r²SCAN run on Hf2TaC3 (P-3m1) finished: shear modulus μ = 217 GPa, Young's modulus E = 517 GPa
GGA-PBEsol run on SbAs3Te6 (Cm) finished: shear modulus μ = 21 GPa, Young's modulus E = 50 GPa
r²SCAN run on Sc4Ir7Ge6 (Im-3m) finished: shear modulus μ = 112 GPa, Young's modulus E = 282 GPa
r2SCAN+U run on MgCrO4 (Cmcm) finished: shear modulus μ = 48 GPa, Young's modulus E = 118 GPa